DFT results

* Ho3Ga5 (Cmcm): r²SCANh mean atomic volume 20.5 Å3/atom
* KHfTi2N4 (P21/m), (001) face: r2SCAN surface energy per unit area 0.52 J m⁻²
* Cd5Zn(OH)S5Cl (Pm): HSE06+D3 computed energy band gap 2.45 eV
* HfGa2Al (I-4m2): r2SCAN ΔHf -0.45 eV/atom